Computed values

cubic ordered Mg0.25Zn0.75Se [No. 215] by the study of doping limits (r²SCAN, against HSE06's band edges) -> p-type doping limit above the valence-band top -0.14 eV, n-type doping limit below the conduction-band bottom -0.17 eV
orthorhombic SnCu2Se2S [No. 36] by the study of doping limits (r²SCAN, against HSE06's band edges) -> p-type doping limit above the valence-band top -0.69 eV